Simulation summary

At the HSE03 level, ordered Hf0.5Zr0.5O2 in #88 shows a calculated Eg^dir of 5.712 eV.
At the GGA-PBEsol level, the (100) surface of InBiGaAlSb4 in I-4 (9.6 Å film) (remark: doubtful: the gap is so narrow that the bands may be crossed or inverted) shows a calculated Eg^dir of 0.135 eV.
At the PBEsol+D3(BJ) level, the (11-20) surface of ZnHgTe2 in R3m (6.8 Å film) shows a calculated Eg^dir of 1.078 eV.
According to rSCAN, a (0001) film of Rh2S3 (about 8 Å thick, with In for the outermost Rh) has a calculated Eg^dir of 1.316 eV.
At the PBE0@PBE level, a slab model of the (110) surface of LiSi2N3 (with a thickness of about 9 Å, orientation given in the ordered crystal's own axes) shows a calculated Eg^dir of 5.917 eV.
At the HSE06@PBE level, MgZn5O6 in #157 shows a calculated Eg^dir of 2.991 eV.
At the PBE0 level, ordered YSc0.5In0.5N2 in #139 shows a calculated Eg^dir of 2.060 eV.
At the HSE level, a (100)-oriented Ba5P4 surface in #62 (8.3 Å thick film) shows a calculated Eg^dir of 0.992 eV.
At the HSE level, a slab model of the (100) surface of hafnium oxide (roughly 7 angstroms thick) shows a calculated Eg^dir of 5.327 eV.
According to HSE, Pb4SnSeTe4 in #44 has a calculated Eg^dir of 0.804 eV.
According to HSE03, Ge2Si in #119 has a calculated Eg^dir of 0.976 eV.
According to GGA-PBEsol, a (11-20)-oriented ordered In0.25Ga0.75As0.5Sb0.5 surface in #156 (8.6 Å thick film) has a calculated Eg^dir of 1.094 eV.
At the HSE06@PBE level, the (11-20) surface of CaPbS2 in R-3m (6.1 Å film) shows a calculated Eg^dir of 0.984 eV.
According to HSE, rock salt cesium chloride has a calculated Eg^dir of 6.295 eV. Measurements on CsCl (Pm-3m) find a band gap of 8.3 eV.
According to PBE+D3, AgCuI2 in #11 has a calculated Eg^dir of 1.136 eV.
At the r²SCAN+rVV10 level, ZnSiN2 in P3m1 shows a calculated Eg^dir of 1.148 eV.